Crystal; System; Method; Remark; Core-level Hf 4f7/2 binding energy (from the vacuum level of the adsorbate-free surface, calibrated to one measured line) [eV]
clean monoclinic HfO₂(1̄11) surface; "surface Hf atom (bonded to 6 O, and to O of the adsorbate; 1.3 Å below the adsorbate-free surface's top heavy atom) beside intact adsorbed AlMe2(OiPr), surface coverage 0.76 nm⁻²"; HSE06 ΔSCF on r²SCAN+rVV10 geometries; "its lab check passed, but had no case like this; its calibration, in a metal, may not carry over; less sure for a transition metal in a compound"; 21.62
bare β-Si3N4(10-10); "Hf atom (in C6H17HfN3; bonded to 3 N, and to 2 N of the surface) of reacted Hf(NMe2)4 (split into C6H17HfN3 (on N and Si), H (on N) and C2H6N (on Si)), coverage 0.76 per nm²"; PBEsol ΔSCF on r²SCAN+rVV10 geometries; "its lab check passed, but had no case like this; its calibration, in a metal, may not carry over; other products may be lower; less sure, as electrons probably drifted into a level that the hole pulls down; less sure for a transition metal in a compound"; 21.74